Calculated properties

Task: estimate the HSE06 hybrid DFT result for C4 Mo1 Si2 Ti1 [P3m1] (at p = 4 GPa).
Answer: DOS near EF (about ±0.2 eV) 0.135 states/eV per atom

Task: estimate the r2SCAN meta-GGA result for ordered HfPtZn0.5Hg0.5 [C2/m].
Answer: DOS near EF (about ±0.2 eV) 0.342 states/eV per atom

Task: estimate the HSE06 hybrid DFT result for Co2 Ge2 Y1 [I4/mmm] (biaxially strained by -1.5% in the (001) plane).
Answer: DOS near EF (about ±0.2 eV) 0.241 states/eV per atom, strain-induced change in total energy 6.096 meV per atom and avg. in-plane stress (+ = tension) -4.184 GPa

Q: What does r2SCAN-L give for ordered ScSe0.5Te0.5 [P6_3/mmc]?
A: The DOS near EF (about ±0.2 eV) is 0.650 states/eV per atom.

Task: estimate the DFT-LDA result for Au2 Mo1 Ta1 [Cmmm].
Answer: DOS near EF (about ±0.2 eV) 0.821 states/eV per atom and ⟨vF⟩ 4.351 10⁵ m/s

Task: estimate the DFT-LDA result for Au6 Ta1 V1 [Cmmm].
Answer: DOS near EF (about ±0.2 eV) 0.729 states/eV per atom, spin polarization near the Fermi level 45.21 % and largest atomic spin magnetic moment 2.042 μ_B

Task: estimate the r2SCAN meta-GGA result for P1 Sr1 Zn2 [I-4m2].
Answer: DOS near EF (about ±0.2 eV) 0.317 states/eV per atom, ⟨vF⟩ 5.954 10⁵ m/s, orientationally averaged unscreened plasma frequency 3.833 eV, unscreened plasma energy in the basal plane 4.077 eV, intraband plasma energy for polarisation parallel to the c axis 3.289 eV and direction-averaged ρλ 21.44 10⁻¹⁶ Ω m²

Q: What does DFT-LDA give for Mo2 N1 Zr1 [P4/nmm]?
A: The DOS near EF (about ±0.2 eV) is 0.544 states/eV per atom.